Computed values

| Crystal | Case | Theory | Result |
|---|---|---|---|
| gaseous AgCl(NH3) | name: amminechlorosilver | ωB97M-V//ωB97X-D3(BJ) | Ag 5s character of the excess-electron orbital in the fragmented anion 77 %; Cl 3p character of the excess-electron orbital in the fragmented anion 8 %; contribution from outside the free atoms' occupied shells to the added electron's orbital in the fragmented anion 12 %; r_rms of the excess-electron orbital (fragmented anion) 2.3 Å |
| gaseous Ag(CO) | name: carbonylsilver | ωB97M-V//ωB97X-D3(BJ) | Ag 5s character of the excess-electron orbital in the fragmented anion 96 %; r_rms of the excess-electron orbital (fragmented anion) 2.3 Å |
| gaseous Ag(PH3) | name: (phosphine)silver | ωB97M-V//ωB97X-D3(BJ) | Ag 5s character of the excess-electron orbital in the fragmented anion 98 %; r_rms of the excess-electron orbital (fragmented anion) 2.4 Å |